First-principles data

Compound; Symmetry; Theory; Result
La2Ni3Sb4; P-4m2; r2SCAN meta-GGA; "average Bader charge of La 1.53 e; average Bader charge of Ni -0.36 e; average Bader charge of Sb -0.50 e"
KCuPuTe3; Cmcm; r2SCAN+rVV10; "average Bader charge of K 0.81 e; average Bader charge of Cu 0.18 e; average Bader charge of Pu 1.59 e; average Bader charge of Te -0.86 e"
orthorhombic PdNi3Y4; Pmm2; r2SCAN meta-GGA; "average Bader charge of Y 1.53 e; average Bader charge of Ni -1.47 e; average Bader charge of Pd -1.71 e"
BaBe2Si2O7; Pnma; r2SCAN meta-GGA; "average Bader charge of Ba 1.69 e; average Bader charge of Be 1.76 e; average Bader charge of Si 3.32 e; average Bader charge of O -1.69 e"
Sr6Co3ScO12; P1; r2SCAN+U; "average Bader charge of Sr 1.58 e; average Bader charge of Co 1.47 e; average Bader charge of Sc 2.00 e; average Bader charge of O -1.32 e"
tetragonal AuAgPdCa; I-4m2; r2SCAN meta-GGA; "average Bader charge of Ca 1.37 e; average Bader charge of Pd -0.47 e; average Bader charge of Ag -0.17 e; average Bader charge of Au -0.73 e"
Ba4SrAu2O8; I4/mmm; r2SCAN meta-GGA; "average Bader charge of Ba 1.54 e; average Bader charge of Sr 1.64 e; average Bader charge of Au 0.95 e; average Bader charge of O -1.21 e"
monoclinic Pt4SrSb6; C2/c; r2SCAN meta-GGA; "average Bader charge of Sr 1.53 e; average Bader charge of Pt -0.96 e; average Bader charge of Sb 0.38 e"
monoclinic CuAsSe2; Cm; r2SCAN+rVV10; "average Bader charge of Cu 0.41 e; average Bader charge of As 0.47 e; average Bader charge of Se -0.44 e"
orthorhombic TiHf2; Pnma; r2SCAN meta-GGA; "average Bader charge of Hf 0.02 e; average Bader charge of Ti -0.03 e"
orthorhombic AlRhLa; Pnma; r2SCAN meta-GGA; "average Bader charge of La 1.26 e; average Bader charge of Rh -2.24 e; average Bader charge of Al 0.98 e"
orthorhombic AgCeTlS3; Cmcm; r2SCAN+rVV10; "average Bader charge of Tl 0.65 e; average Bader charge of Ag 0.31 e; average Bader charge of Ce 1.93 e; average Bader charge of S -0.96 e"